First-principles data

Formula & Symmetry & Theory & Remark & Result & experiment \\
\hline
DyZrSn & I4/mmm & r2SCAN meta-GGA & 4f moments left out & max. atomic moment 0.67 μB; magnetic polarization J 0.22 T; magnitude of the spin polarisation of the Fermi-level density of states 8 %; energetic preference for ferromagnetism over the lowest-lying alternative ordering 32 meV per magnetic atom & - \\
KLi2BO3 & Pnma & DD-r²SCANH & - & difference between the lowest direct and fundamental band gaps (E$_{dir}$ − E$_g$) in DD-r2SCANH 0.00 eV & - \\
D019 Mn3Ga & P63/mmc & r2SCAN meta-GGA & - & bulk elastic modulus 86 GPa & - \\
HfRhZn & Pnma & r²SCAN+rVV10 & - & enthalpy of formation -0.7 eV/atom & - \\
InSe$_3$ & P1 & r²SCAN+rVV10 & - & enthalpy of formation -0.4 eV/atom & - \\
NaBa2Nb5O15 & P4bm & r2SCAN meta-GGA & - & volumetric mass density 5.27 g/cc; energy above the convex hull of competing phases 12 meV atom⁻¹; cohesive energy (E$_{coh}$) 6.50 eV/atom & NaBa2Nb5O15 (orthorhombic, Cmm2): density 5.4 g/cm³ (298 K) \\
LuMn$_4$Al$_8$ & I4/mmm & r2SCAN meta-GGA & - & max. atomic moment 2.67 μB; magnetic polarization J 0.00 T; magnitude of the spin polarisation of the Fermi-level density of states 0.00 %; energetic preference for ferromagnetism over the lowest-lying alternative ordering -31 meV per magnetic atom & - \\
Lu3AlO6 & R-3 & Boltzmann equation in r²SCAN & - & fractional contribution of intermode tunnelling to κ$_{ph}$ at T = 300 K from the phonon Boltzmann equation in r2SCAN 3.56 %; lattice thermal conductivity anisotropy ratio κ$_{max}$/κ$_{min}$ at 300 K (BTE, r2SCAN) 1.13; smallest principal value of the lattice thermal conductivity tensor at 300 K from the Boltzmann transport equation with r²SCAN 10.60 W/m-K; average phonon broadening relative to mode frequency at 300 K from the BTE with the r2SCAN functional 1.49 %; average lattice thermal conductivity at 300 K from the Boltzmann transport equation with r2SCAN 11.50 W/m-K; r2SCAN orientationally averaged lattice thermal conductivity κ$_{lat}$ for 20 nm grains at 300 K 2.92 W/m-K & - \\
BaSi$_2$O$_5$ & C2/c & r²SCAN0 & - & calculated smallest direct gap 7.67 eV; volumetric mass density 3.76 g/cc; energy above the convex hull of competing phases -3 meV atom⁻¹ & BaSi2O5 (phase not stated): density 3.7 g/cm³ (orthorhombic) \\
SrZnOSe & P6$_3$mc & AMSET without the carriers' screening of phonons (r²SCAN's bands fitted to HSE06's, with spin-orbit coupling) & - & fraction of hole scattering due to polar phonons in the pure crystal at 600 K 96 %; ratio of the maximum p-type power factor along the best axis to the worst-axis power factor at the same carrier concentration (AMSET, 600 K) 5.1; maximum p-type power factor along the best axis at 600 K from AMSET 5.4 μW/(cm K²); AMSET-predicted p-type electrical conductivity at a carrier density of 10¹⁹ cm⁻³ and T = 600 K 10 S/cm; μ$_h$ (p = 10¹⁹ cm⁻³, 600 K, AMSET) 6 cm²/(V s) & - \\
alpha-Bi$_2$O$_3$ & - & r²SCAN with independent particles and HSE06's gap, at 589 nm & - & refractive-index anisotropy Δn at 589 nm (when below the direct energy gap) 0.119; n at 589 nm (for ħω < direct E$_g$) 2.44 & - \\
CaSn$_4$Te$_5$ & I4/mmm & an independent-particle absorption spectrum (r²SCAN+rVV10, shifted to HSE06's gap) & - & calculated absorption onset relative to the band gap 0.09 eV; birefringence value (Δn) at λ = 589 nm 2.070; real refractive index (589 nm) 3.42 & - \\
Mg$_2$InN & P6$_3$/mmc & Meep, on r²SCAN & - & extinction ratio of the wire grid at 193 nm 3.9 dB; TM transmittance of the wire-grid polarizer at 193 nm 17 % & - \\
BiCu$_3$Se$_4$ & I$\bar{4}$2m & r²SCAN+rVV10 & - & MFP below which phonons contribute 50% of κ$_{lat}$ at 300 K (r²SCAN, BTE) 24.1 nm; r2SCAN BTE 4ph share of heat-carrying phonon scattering at T = 300 K 12.8 % & - \\
In$_4$As$_3$S & I$\bar{4}$2m & r²SCAN+rVV10 & - & bulk elastic modulus 53 GPa & - \\
Ag2CdSiTe4 & I-42m & r²SCANh & - & calculated VBM–CBM gap 1.2 eV & - \\